Calculated properties

amorphous In-Zn oxide (In:Zn = 1:3), O atom (bonded to 1 In and 3 Zn; 1.85 Å from the defect) at interstitial H (charge -1; as a hydroxyl; nearest metals Zn at 2.2 Å, Zn at 2.4 Å, Zn at 2.4 Å, In at 2.6 Å and Zn at 2.7 Å) by r²SCAN (remark: such values missed their lab check; a learned potential made the glass; it may ionize in a larger cell; metals trap two of the electrons, and in HSE06 such forms are almost never as stable as charge +1; includes a lasting rearrangement of the glass) -> electric quadrupole coupling constant C_Q of the O-17 nucleus 3.13 MHz, EFG tensor asymmetry 0.71
amorphous In-Ga-Zn-O (In:Ga:Zn = 2:1:1), O atom (bonded to 1 In, 1 Ga and 1 Zn at 1.79 to 2.10 Å), quenched sample no. 7, free of defects by LAK on r2SCAN geometries (remark: such values missed their lab check; a learned potential made the glass) -> electric quadrupole coupling constant C_Q of the O-17 nucleus 4.83 MHz
amorphous InGaZnO4 of low density (5.24 g/cm³), O atom (bonded to 3 In and 1 Ga at 2.06 to 2.30 Å), defect-free, quenched sample 5 by r2SCAN with semicore states (remark: such values missed their lab check; a learned potential made the glass) -> electric quadrupole coupling constant C_Q of the O-17 nucleus 2.52 MHz
a-In-Ga-O (cation ratio In:Ga = 3:1), O atom (bonded to 2 In and 2 Ga; 2.67 Å from the defect) at interstitial H (charge -1; as H on metal; nearest metals In at 1.7 Å, Ga at 2.3 Å, In at 3.0 Å, Ga at 3.2 Å and Ga at 3.2 Å) by LAK on r2SCAN geometries (remark: such values missed their lab check; a learned potential made the glass; the structure isn't a minimum in HSE06; usually not the lowest form at this charge; includes a lasting rearrangement of the glass) -> electric quadrupole coupling constant C_Q of the O-17 nucleus -2.65 MHz
amorphous In-Ga-Zn-O (In:Ga:Zn = 1:3:2), O atom (bonded to 2 Ga and 1 Zn; 2.44 Å from the defect) at interstitial H (charge +1; as a hydroxyl; nearest metals Ga at 2.4 Å, Zn at 2.5 Å, Zn at 2.8 Å, Zn at 2.9 Å and Zn at 2.9 Å) by r²SCAN (remark: such values missed their lab check; a learned potential made the glass) -> electric quadrupole coupling constant C_Q of the O-17 nucleus 5.28 MHz, EFG tensor asymmetry 0.18
a-In-Ga-O (cation ratio In:Ga = 1:1), O atom (bonded to 3 Ga at 1.83 to 2.05 Å) (the lower in coupling of 2 such), quenched sample no. 3, free of defects by HSE06 on r2SCAN geometries (remark: such values missed their lab check; a learned potential made the glass) -> electric quadrupole coupling constant C_Q of the O-17 nucleus 4.88 MHz
amorphous In-Ga-Zn-O (In:Ga:Zn = 1:1:2), O atom (bonded to 1 In, 1 Ga and 2 Zn; 2.64 Å from the defect) at interstitial H (charge -1; as H on metal; nearest metals Zn at 1.6 Å, Zn at 1.9 Å, Zn at 2.6 Å, Ga at 2.8 Å and Zn at 3.2 Å) by r²SCAN (remark: such values missed their lab check; a learned potential made the glass; usually not the lowest form at this charge) -> electric quadrupole coupling constant C_Q of the O-17 nucleus 3.12 MHz, EFG tensor asymmetry 0.84
amorphous In-Ga-Zn-O (In:Ga:Zn = 5:1:6), O atom (bonded to 2 In and 2 Zn; 3.58 Å from the defect) at an O vacancy holding two H (charge +2; as one H on metal and a hydroxyl; the missing O was bonded to 2 In and 1 Ga; nearest metals Ga at 1.7 Å, In at 2.1 Å, Zn at 3.2 Å, In at 3.3 Å and Zn at 3.4 Å) by LAK on r2SCAN geometries (remark: such values missed their lab check; a learned potential made the glass) -> electric quadrupole coupling constant C_Q of the O-17 nucleus 4.81 MHz